Simulation summary

Formula & Symmetry & Case & Method & Remark & Result & experiment \\
\hline
tetragonal GaAlSb₂ & No. 115 & point defect Br_Sb, an ordered alloy & DD-RSH-CAM & spin-orbit coupling matters here, and is left out & transition level above valence band (+2/0) 0.76 eV; transition level below conduction band (+2/0) 0.40 eV & - \\
sapphire (Al₂O₃) & - & (Hᵢ + Mg_Al) complex, net spin 0 μB at charge 0 and 1 μB at charge -1, in a metastable form at charge 0 & HISS & one charge is never the lowest (negative U); this method missed its lab check & transition level above valence band (0/-1) 7.08 eV; transition level below conduction band (0/-1) 2.36 eV & - \\
single F-for-S substitution in a freestanding 2H-WS₂ monolayer strained in plane to εxx = εyy = +4% & - & - & HSE & such values missed their lab check & transition level above valence band (+1/0) 0.48 eV; transition level below conduction band (+1/0) 0.90 eV; transition level relative to the vacuum level (+1/0) -5.41 eV & - \\
monoclinic GaAl₇N₈ & No. 8 & point defect Mnᵢ, an ordered alloy & r2SCAN with HSE06 band edges & a lower state may be missing; less sure for a partly filled d or f shell; an unsure finite-size correction; the host's gap may be too narrow & transition level above valence band (+4/+3) 0.48 eV; transition level below conduction band (+4/+3) 4.75 eV; transition level above valence band (+3/+2) 0.90 eV; transition level below conduction band (+3/+2) 4.33 eV & - \\
tetragonal MgZnSe₂ & No. 115 & point defect Re_Zn, an ordered alloy & r2SCAN+rVV10 with HSE06 band edges & spin-orbit coupling matters here, and is left out; less sure for a partly filled d or f shell; the host's gap may be too narrow & transition level above valence band (+2/+1) 0.92 eV; transition level below conduction band (+2/+1) 2.02 eV & - \\
zinc-blende InP & F-43m & Pd on In's site, in its lowest form at each charge & HSE & the spin is unsure & transition level above valence band (0/-1) 0.71 eV; pressure coefficient of the transition level's height above the valence band (0/-1) -3 meV/GPa; pressure coefficient of the transition level's depth below the conduction band (0/-1) 92 meV/GPa & - \\
orthorhombic Ta₃N₅ & No. 63 & point defect Ptᵢ & G0W0@r2SCAN + r2SCAN relaxation energies & a lower state may be missing; spin-orbit coupling matters here, and is left out; less sure for a partly filled d or f shell; not converged with the cell's size; not checked against measurements & transition level above valence band (+2/0) 1.27 eV & - \\
Al2SbAs & P-4m2 & interstitial Si, an ordered alloy & r2SCAN+rVV10 with HSE06 band edges & a lower state may be missing; spin-orbit coupling matters here, and is left out & transition level above valence band (+2/0) 0.92 eV; transition level below conduction band (+2/0) 0.42 eV & - \\
c-BAs & - & point defect K_B & HSE & not converged with the cell's size & transition level above valence band (+1/0) 0.36 eV; transition level below conduction band (+1/0) 1.46 eV; transition level above valence band (0/-1) 0.94 eV; transition level below conduction band (0/-1) 0.89 eV; transition level above valence band (-1/-2) 1.44 eV; transition level below conduction band (-1/-2) 0.39 eV & - \\
cubic SrTiO₃ & No. 221 & point defect Li_Sr & r2SCAN with HSE06 band edges & the host's gap is unsure; the carriers probably lie mostly on the host's atoms; this method missed its lab check & transition level above valence band (+1/-1) 0.62 eV & - \\
monoclinic HfO2 & P21/c & Ba on Hf's site next to F on O's site, on the O site with 3 Hf neighbours at a mean 2.08 Å, net spin 1 μB at charge 0 and 0 μB at charge -1 & r²SCAN & one charge is never the lowest (negative U); this method missed its lab check & transition level above valence band (0/-1) 0.71 eV; transition level below conduction band (0/-1) 3.87 eV & - \\
low quartz (SiO₂) & - & (Ga_Si + C_O) complex, in its lowest form at each charge & DD-r2SCAN & the pair may not be bound; not checked against measurements & transition level above valence band (-1/-2) 8.00 eV & - \\
diamond cubic Si & Fd-3m & Pd on Si's site & r2SCAN with HSE06 band edges & less sure for a partly filled d or f shell; a charge may not be stable & transition level above valence band (+2/+1) 0.02 eV; transition level below conduction band (+2/+1) 1.12 eV & Si (Fd-3m): defect level above the valence band 0.14 eV (single crystal, for Pd, double donor, substitutional) \\
monoclinic ZrO2 & P21/c & N on O's site, on the O site with 3 Zr neighbours at a mean 2.09 Å, net spin 0 μB at charge +5 and 1 μB at charge +4 & HISS & it has rearranged away from the named sites; an unsure charge correction; this method missed its lab check & transition level above valence band (+5/+4) 1.19 eV; transition level below conduction band (+5/+4) 4.94 eV & - \\
AlN & - & (Si_Al + S_N) complex, in its lowest form at each charge & HSE & the pair may not be bound; not checked against measurements & transition level above valence band (+2/+1) 4.17 eV; pressure coefficient of the transition level's height above the valence band (+2/+1) 8 meV/GPa; pressure coefficient of the transition level's depth below the conduction band (+2/+1) 36 meV/GPa & - \\
substitutional CH₃ on the Te site in a freestanding 2H-MoTe₂ monolayer & - & - & rev-vdW-DF2 & the same atoms are lower as another defect; such values missed their lab check & transition level above valence band (+1/0) 0.58 eV; transition level below conduction band (+1/0) 0.53 eV; transition level relative to the vacuum level (+1/0) -4.50 eV; transition level above valence band (0/-1) 1.23 eV; transition level below conduction band (0/-1) -0.13 eV; transition level relative to the vacuum level (0/-1) -3.85 eV & - \\
silver interstitial in hydrogenated silicon nitride glass (SiN:H), 20 at.% hydrogen & - & mean over cells' lowest sites & PBEsol on r2SCAN geometries & not checked against measurements; the glass is a bond-switching model; the guest binds to a flaw of the glass in some cells; charge or spin leaves the guest in some cells; inside a band & transition level above valence band (+2/+1) -0.53 eV & - \\
tetragonal InAlP₂ & No. 115 & point defect Cᵢ & HSE & a lower state may be missing; this method missed its lab check & transition level above valence band (+1/0) 1.16 eV; transition level below conduction band (+1/0) 1.11 eV; transition level above valence band (0/-1) 1.40 eV; transition level below conduction band (0/-1) 0.86 eV & - \\
MgO & - & point defect Rh_Mg, net spin 1 μB at charge +2 and 0 μB at charge +1 & DD-r2SCAN & - & transition level above valence band (+2/+1) 1.55 eV; transition level below conduction band (+2/+1) 7.07 eV & - \\
monoclinic InGaZnO₄ & No. 10 & (V_Zn + Sn_Ga) complex, with its cations ordered, net spin 1 μB at charge 0 and 0 μB at charge -1 & HSE & one charge is never the lowest (negative U) & transition level above valence band (0/-1) 0.88 eV; transition level below conduction band (0/-1) 2.14 eV & - \\
alpha-quartz GeO₂ & - & (N_O + Al_Ge) complex, in its lowest form at each charge & r²SCAN & its two charges lie on unlike sites or axes; not checked against measurements & transition level above valence band (+1/0) 1.20 eV & - \\
wurtzite BeO & No. 186 & point defect Pdᵢ & HSE & a lower state may be missing; less sure for a partly filled d or f shell; the host's gap may be too narrow; this method missed its lab check & transition level above valence band (+1/0) 4.05 eV; transition level below conduction band (+1/0) 5.51 eV; transition level above valence band (0/-2) 7.37 eV; transition level below conduction band (0/-2) 2.19 eV; transition level above valence band (-2/-4) 9.01 eV; transition level below conduction band (-2/-4) 0.55 eV & - \\
adsorbed Hf atom (Hf_ad) on free-standing monolayer 1T-SnS₂ & - & - & dielectric-dependent range-separated hybrid r2SCAN & depends on the cell's size; the adatom has sunk in, nearly as a split interstitial; the same atoms are lower as another defect; such values missed their lab check & transition level above valence band (+1/0) 2.52 eV; transition level below conduction band (+1/0) 1.07 eV; transition level relative to the vacuum level (+1/0) -5.51 eV & - \\
added In atom in a-La₂O₃ & - & mean over cells' lowest sites & DD-PBE0 on r2SCAN geometries & not checked against measurements; a learned potential made the glass; charge or spin leaves the guest in some cells; this method may prefer other sites & transition level above valence band (+1/0) 4.01 eV & - \\